Calculated properties

| formula | symmetry | case | functional | remark | result |
|---|---|---|---|---|---|
| Nb5Bi(100) slab | Cmmm, no. 65 | 9.2 Å thick film | r2SCAN | - | electronic density of states near the Fermi level (within about 0.2 eV) 0.847 states/eV per atom |
| CaYAgS3 | P21/m | (100) surface, 21.9 Å film | LDA | - | ionization potential 5.63 eV |
| SrAg2SiTe3Se | P1, no. 1 | - | PBEsol+D3(BJ) | doubtful: it includes the strain energy of another functional's geometry | ΔE_f -0.42 eV per atom |
| Pd9Ni2Te | P4/mmm | neutral Te-on-Pd antisite (site 4 of 4), 24-atom cell | LDA | doubtful | net spin magnetic moment per cell 2.891 Bohr magnetons |
| YNiBi | I-4m2, no. 119 | neutral yttrium vacancy (VY), (001)-oriented, in-plane biaxial strain of +2%, supercell size 24 atoms | PBEsol | - | average outward relaxation of the first-neighbor shell around the defect 0.019 angstrom; largest displacement magnitude among host-lattice atoms 0.111 angstrom |
| SbAsO3 | P21/c, no. 14 | free-standing 2D crystal, 1-layer-thick film | MACE-MPA-0+D3(BJ) (machine-learned potential) | - | energy of cleavage 0.53 J m⁻² |
| Sr2ZnNAs(010) slab | P21/m, no. 11 | 6.0 Å thick film | N12-SX | - | CBM depth below vacuum 2.33 eV |
| Nb2VSi2 | P4/mbm, no. 127 | neutral carbon interstitial (C_i), 30-atom supercell, elemental reference states | HSE06 | doubtful: it includes the strain energy of another functional's geometry | formation energy E_f 0.24 eV |
| Pt2Cu13(001) slab | P-1, no. 2 | 10.9 Å thick film | PBEsol | - | surface energy 1.90 J m⁻² |
| YTiNO2 | I212121 | neutral N vacancy, 40-atom cell | PBEsol | - | theoretical max. energy gap near E_F 1.054 eV; theoretical energy gap between occupied and unoccupied states 0.000 eV |
| Hf2Zr2VSe10 | C2/m, no. 12 | free-standing 2D crystal, 1-layer-thick film | SOGGA | - | net spin moment 0.07 Bohr magnetons per atom |
| PbZrF6 | Cmme | (110) surface, 6.2 Å film | r2SCAN | - | ionization potential 8.47 eV |
| NbSn2PtS8 | P2/m, no. 10 | free-standing 2D crystal, 1-layer-thick film | rVV10 | doubtful | electronic density of states near the Fermi level (within about 0.2 eV) 0.333 states/eV per atom |
| corundum-type Ga2O3(0001) slab | - | 4.5 Å thick film | r2SCAN | - | ionization potential 6.31 eV |
| Pt2Pd7 | P-62m | (10-10) surface, 13.1 Å film | r²SCAN+SOC | doubtful: it includes the strain energy of another functional's geometry | surface energy 1.61 J m⁻² |
| Nb4AlC2P(11-20) slab | P-6m2, no. 187 | 7.9 Å thick film | HSE06 | - | theoretical E_g 0.00 eV |